Computed values

* MoWB (P4/mbm), 1 + 1 superlattice: HSE06 volume 12.1 A^3/atom
* TaMnNi2 (I4/mmm): WC net magnetic moment μ 0.61 Bohr magnetons per atom